Formula, System, Method, Remark, Defect transition level (+2/0) above E_V of ZnO [eV], Defect transition level (0/-1) above E_V of ZnO [eV]
N on O's site near the interface of amorphous Al2O3 on ZnO(11-20), "2.3 Å deep in ZnO, measured from interface 1", r2SCAN meta-GGA, one site in one model; the same calculation in HSE06 missed its lab check, 0.26, 0.77